* the product complex of the gas-phase ligand exchange Mo(CH3)Cl3 + Al(CH3)3 → Mo(CH3)2Cl2 + Al(CH3)2Cl, triplet: ωB97X-D3(BJ) aluminum–chlorine distance for the bond that the reaction forms 2.25 angstrom, MBO(Al–Cl) for the bond formed during the reaction 0.67
* intermediate of the gas-phase ligand exchange Co(tmeda)Cl2 + AlH(CH3)2 → CoH(tmeda)Cl + Al(CH3)2Cl, quartet, with both the old and the new bonds; tmeda: tetramethylethylenediamine: ωB97X-D3(BJ) aluminum–chlorine distance for the bond that the reaction forms 2.26 angstrom, MBO(Al–Cl) for the bond formed during the reaction 0.69
* initial complex formed between AlCl2F and HF in the gas phase before protolytic cleavage to AlClF2 and HCl, singlet: ωB97X-D3(BJ) distance between the Al and Cl atoms whose bond is broken in the reaction 2.08 angstrom, Mayer bond order (MBO) of the Al–Cl bond cleaved during the reaction 1.23, distance between the H and F atoms whose bond is broken in the reaction 0.95 angstrom, Mayer bond order (MBO) of the H–F bond cleaved during the reaction 0.88, aluminum–fluorine distance for the bond that the reaction forms 2.01 angstrom, MBO(Al–F) for the bond formed during the reaction 0.39
* the transition state of the gas-phase ligand exchange MoH(O)2Cl + AlH3 → MoH2(O)2 + AlH2Cl, singlet path, step 1 of 2: ωB97X-D3(BJ) aluminum–chlorine distance for the bond that the reaction forms 3.80 angstrom, MBO(Al–Cl) for the bond formed during the reaction 0.00